Simulation summary

| Crystal | System | Theory | Remark | Core-level C 1s binding-energy shift (relative to C bonded to 3 H and N in gaseous Sb(NMe2)3) [eV] |
|---|---|---|---|---|
| OH-terminated amorphous SiO₂ (4.1 OH nm⁻²) | C atom (in C2H6NSb; bonded to 3 H and N; one of 2 alike) of the adsorbed product of the step O-H* + O-Sb(NMe2)2* → (O)2Sb(NMe2)* + HNMe2 (earlier: Sb(NMe2)3 binds at O-H and loses NMe2 as HNMe2), surface coverage 0.69 nm⁻² | PBEsol ΔSCF on r2SCAN+rVV10 geometries | not checked against measurements; one small patch, and a learned potential made the glass; the surface is metastable, as it has a lower form; the product may have lower forms; less sure, as electrons probably drifted into a level that the hole pulls down | 0.25 |